First-principles data

With r2SCAN meta-GGA, we obtain for Al₂Si₂S₃O₃ in P1 (remark: doubtful) an electron effective mass of 0.55 m₀. With HISS, we obtain for InGa3PSbAs2 in Pmm2 (remark: doubtful) an electron effective mass of 0.08 m₀. With r2SCAN meta-GGA, we obtain for KNaLiVTe₄ in I4̄ an electron effective mass of 0.90 m₀. Calculations on Sr₃In₄O₉ in R3 with r2SCAN meta-GGA yield an electron effective mass of 0.30 m₀. With DFT-LDA, we obtain for Sr₃SnSe₄ in Pm3̄m an electron effective mass of 0.09 m₀. With mBEEF, we obtain for CaNa₂S₂ in P3̄m1 an electron effective mass of 0.34 m₀. Calculations on Zn5SeTe4 in Imm2 with DFT (PBEsol) yield an electron effective mass of 0.08 m₀. With DFT (PBEsol), we obtain for In₃GaAl₂P₄As₂ in Cm an electron effective mass of 0.08 m₀. With OFR2, we obtain for SrAu₂SiSSe₃ in P1 an electron effective mass of 0.28 m₀. Calculations on LiZrNO in P-6m2 with r2SCAN meta-GGA yield an electron effective mass of 0.51 m₀. Calculations on GeScSbSe in P3m1 with r²SCAN+D3(BJ) yield an electron effective mass of 1.29 m₀. Calculations on Ag₃ScIn₂Te₆ in C2 with r2SCAN meta-GGA yield an electron effective mass of 0.29 m₀. Calculations on KNa₂VO₄ in I4̄2m with DFT (PBEsol) yield an electron effective mass of 2.22 m₀. Calculations on MgCr₂SnO₆ in R3 with HSE06 hybrid DFT yield an electron effective mass of 1.48 m₀. With HISS, we obtain for K₂NaLiCu₄Se₄ in C2/m an electron effective mass of 0.19 m₀. With DFT (PBEsol), we obtain for CsBiS₂ in R3m an electron effective mass of 0.22 m₀.